{"compound": "Ga2Si2S7", "space_group": "C2/m, #12", "method": "DFT-HSE06", "electron effective mass [m_e]": 0.61}
{"compound": "rhombohedral lanthanum gallate", "space_group": "R-3c, #167", "method": "WC", "electron effective mass [m_e]": 0.53}
{"compound": "Li2CdSTe", "space_group": "P3m1", "system": "+3% biaxial strain in the (0001) plane", "method": "r2SCAN+SOC", "electron effective mass [m_e]": 0.18}
{"compound": "Na3SiTe3", "space_group": "C2/m, #12", "method": "HLE17", "remark": "doubtful", "electron effective mass [m_e]": 0.52}
{"compound": "C18H12N4", "space_group": "P-1, #2", "system": "at 2 GPa", "method": "SCC-DFTB+LJ (tight binding)", "remark": "doubtful", "electron effective mass [m_e]": 2.85}
{"compound": "Ga5InP2As4", "space_group": "Pm, #6", "system": "-1.2% biaxial strain in the (001) plane", "method": "DFT-r2SCAN", "electron effective mass [m_e]": 0.07}
{"compound": "NaBeSb", "space_group": "P4/nmm", "method": "MS2", "electron effective mass [m_e]": 0.33}
{"compound": "SiCl2F3Br", "space_group": "Cmce, #64", "system": "at 0.5 GPa", "method": "HSE12s+SOC", "electron effective mass [m_e]": 2.12}
{"compound": "SnGaO3", "space_group": "P-31m, #162", "system": "on the lattice of AlSnO3", "method": "vdW-DF3-opt1", "electron effective mass [m_e]": 0.26}
{"compound": "C9H5F3MoO3", "space_group": "P1, #1", "system": "at 8 GPa", "method": "rVV10", "remark": "doubtful", "electron effective mass [m_e]": 6.78}
{"compound": "γ-lead tetragermanate", "method": "DFT-r2SCAN", "remark": "doubtful", "electron effective mass [m_e]": 1.37}
{"compound": "Al3In3P2As4", "space_group": "P3m1, #156", "system": "-1.5% biaxial strain in the (0001) plane", "method": "PBEsol+D3(BJ)", "remark": "doubtful", "electron effective mass [m_e]": 0.07}
{"compound": "C5H9NO6S", "space_group": "P-1, #2", "system": "+1.5% uniaxial strain along [001]", "method": "DFT (LDA)", "remark": "doubtful", "electron effective mass [m_e]": 6.24}
{"compound": "Be4CdTe5", "space_group": "I-4m2", "method": "DFT-r2SCAN", "electron effective mass [m_e]": 0.38}
{"compound": "SrCaPd2O6", "space_group": "Amm2", "method": "LAK", "remark": "doubtful", "electron effective mass [m_e]": 1.22}
{"compound": "Lu2C3N6", "space_group": "C2/m, #12", "method": "mTASK", "electron effective mass [m_e]": 0.79}
{"compound": "Zn4CdSe3Te2", "space_group": "Cm, #8", "system": "+1.6% biaxial strain in the (001) plane", "method": "DFT-HSE06", "electron effective mass [m_e]": 0.12}
{"compound": "K5HF4", "space_group": "R-3m, #166", "method": "DFT-PBEsol", "electron effective mass [m_e]": 0.54}
{"compound": "LaRbS2", "space_group": "R-3m, #166", "method": "DFT-HSE06", "electron effective mass [m_e]": 0.58}
{"compound": "WSBr2I2", "space_group": "P1", "method": "DFT (LDA)", "electron effective mass [m_e]": 1.40}
{"compound": "RbGeCl3", "space_group": "Pmn21", "method": "DFT-r2SCAN", "electron effective mass [m_e]": 0.90}
{"compound": "CdK2GeSe4", "space_group": "I-4, #82", "method": "DFT (LDA)", "electron effective mass [m_e]": 0.24}
{"compound": "Zn3MgS2TeSe", "space_group": "Pm, #6", "method": "DFT (LDA)", "electron effective mass [m_e]": 0.15}
{"compound": "Bi2WO6 (bismuth tungstate)", "space_group": "C2/m, #12", "system": "-4.5% uniaxial strain along [010]", "method": "DFT-r2SCAN", "remark": "doubtful", "electron effective mass [m_e]": 1.99}